Calculated properties

According to GFN1-xTB (tight binding), rhombohedral ordered Ga₁.₅Al₀.₅O₃ (space group R3, no. 146) (biaxially strained by -1.5% in the (0001) plane) has a volume of 10.1 Å³ per atom.